First-principles data

When V_Si (q = 0) (site 1 of 4) in MoSi₄C₅ in P3m1 (40-site supercell, all Δμ = 0 relative to the elemental phases) is calculated with LDA (remark: doubtful: it includes the strain energy of another functional's geometry), the formation energy is 5.58 eV.
We ran PBE on a neutral F interstitial in Li2Se in Immm (under +0.5% of biaxial strain in the (110) plane, 24-atom cell, Li-rich) and found that its formation energy is -1.82 eV.
We ran PBE on V_S (q = 0) (site 4 of 4) in WMo₃S₈ in Pmm2 (24-site supercell, all Δμ = 0 relative to the elemental phases) (remark: doubtful: it includes the strain energy of another functional's geometry) and found that its formation energy is 2.69 eV.
We ran MACE-MPA-0 (machine-learned potential) on a neutral Ta vacancy in a sheet of TaSe2 (36-atom cell, Se-rich) and found that its formation energy is 1.09 eV.
We ran PBE on a neutral C-on-Ge antisite in Si5C3Ge2 in C2 (30-atom cell, from the pure elements) (remark: doubtful: it includes the strain energy of another functional's geometry) and found that its formation energy is -0.34 eV.
We ran PBEsol on Al_Ga (q = 0) in GaAlN₂ in P3m1 (biaxially strained by -2% in the (0001) plane, supercell of 36 atoms, pure-element chemical potentials) and found that its formation energy is -1.86 eV.
We ran vdW-DF-cx on a neutral Hf-on-Zr antisite in HfZrMo2Si2 in Pmc21 (24-atom cell, from the pure elements) (remark: doubtful: it includes the strain energy of another functional's geometry) and found that its formation energy is 0.11 eV.
We ran r2SCAN on V_N (q = 0) in Ga₂NAs in P3m1 (36-site supercell, all Δμ = 0 relative to the elemental phases) (remark: doubtful: a label or description may not fit the structure that was computed) and found that its formation energy is 0.70 eV.